formula, space group, case, functional, remark, result
Y2WMoGe2C, Cm, -1.5% uniaxial strain along [001], r2SCAN meta-GGA, "doubtful: the average over energy may be far from the value at the Fermi level itself, and can even change the other way", density of states within about 0.2 eV of the Fermi level 0.254 states/eV per atom
Ag3Pt, Pm-3m, -, DFT (PBEsol), -, density of states within about 0.2 eV of the Fermi level 0.298 states/eV per atom; mean Fermi velocity 8.176 10⁵ m/s; shear modulus (Hill average) 43.29 GPa; Young's modulus (Hill average) 118.7 GPa; energy relative to the I4/mmm structure -5.13 meV/atom; Poisson's ratio (Hill average) 0.371
Au2CuSn, Fm-3m, at 4 GPa, WC, -, density of states within about 0.2 eV of the Fermi level 0.266 states/eV per atom; mean Fermi velocity 9.269 10⁵ m/s
AgAl2Co6, Fmmm, -, r2SCAN meta-GGA, -, density of states within about 0.2 eV of the Fermi level 0.565 states/eV per atom; spin polarisation near the Fermi level -40.78 %; largest spin moment on one atom 1.733 μB
AuPd2Pt, P4/mmm, +3% (001) biaxial strain, DFT-LDA, -, "density of states within about 0.2 eV of the Fermi level 1.389 states/eV per atom; mean Fermi velocity 2.872 10⁵ m/s; mean in-plane stress, positive in tension 3.835 GPa"
Al5NiTi4, P4/mmm, -, r²SCAN+rVV10, -, density of states within about 0.2 eV of the Fermi level 0.653 states/eV per atom
ruthenium disulphide (RuS2), P-3m1, -, DFT-LDA, -, density of states within about 0.2 eV of the Fermi level 1.313 states/eV per atom; mean Fermi velocity 2.308 10⁵ m/s
Ti5WMn4, P4/mmm, at 16 GPa, DFT (PBEsol), -, density of states within about 0.2 eV of the Fermi level 1.015 states/eV per atom
Sc3TiO, Pm-3m, -, HSE06 hybrid DFT, not the ground state, density of states within about 0.2 eV of the Fermi level 0.644 states/eV per atom; spin polarisation near the Fermi level -38.32 %
Cu5Ge, R32, -, DFT (PBEsol), -, density of states within about 0.2 eV of the Fermi level 0.279 states/eV per atom
Cu4Ir, Immm, -, BLYP, -, density of states within about 0.2 eV of the Fermi level 0.566 states/eV per atom
B2Ni3Pt2, C2/m, under 1.5 GPa pressure, LDA (VWN), -, density of states within about 0.2 eV of the Fermi level 0.483 states/eV per atom